{"formula": "In-Ga-Zn oxide (amorphous, 1:1:4 metal atomic ratio)", "case": "O atom (bonded to 1 Ga and 3 Zn; 3.83 Å from the defect) at interstitial H (charge +1; as a hydroxyl; nearest metals Ga at 2.5 Å, Zn at 2.5 Å, Zn at 2.5 Å, Zn at 2.6 Å and Zn at 2.9 Å)", "xc": "r²SCAN", "remark": "not checked against measurements; a learned potential made the glass; without the cell's charged background, about 0.2 eV higher per unit of positive charge; with the core hole its sign may differ", "initial-state ΔBE(O 1s) vs. the O mean in the defect-free film [eV]": 0.31, "initial-state O 1s core-level binding energy shift relative to the same atom in the defect-free structure [eV]": 0.08}
{"formula": "cleavage of the Si–Si bond in the Si cluster model SiH2(SiH3)-SiH3 by aqueous F⁻", "case": "3 further explicit waters, etchant at 1 mol/L, associative path", "xc": "ωB97M-V/C-PCM//B3LYP-D4", "remark": "this method missed its lab check", "reactant-complex free energy at 25 °C, referenced to the free reactants [kJ/mol]": 42.4, "ΔG of TS1 for Si-F bond formation at 25 °C with respect to the separate reactants [kJ/mol]": 63.1, "relative free energy ΔG of the adduct IM1 at 25 °C (separated reactants taken as zero) [kJ/mol]": 55.0, "ΔG of the second intermediate vs. separated reactants (bond broken, new group bound to the center, 25 °C) [kJ/mol]": 89.6, "G_rel of TS3 (Si–O formation + H transfer, 25 °C, zero at isolated reactants) [kJ/mol]": 89.4, "relative Gibbs energy of the post-reaction complex (25 °C, separated reactants as zero) [kJ/mol]": -33.7}